DFT results

| Crystal | Case | Theory | Smallest bond length d(Ru–Ru) [Å] | Ru-Ru bond length (max) [Å] | Ru–W bond length to the adsorbate [Å] |
|---|---|---|---|---|---|
| pristine ruthenium (0001) substrate | surface Ru atom (bonded to 9 Ru, and to W of the adsorbate; 0.1 Å below the adsorbate-free surface's top heavy atom) beside intact adsorbed WF6, 0.99 nm⁻² coverage | r2SCAN+rVV10 | 2.57 | 2.76 | 2.42 |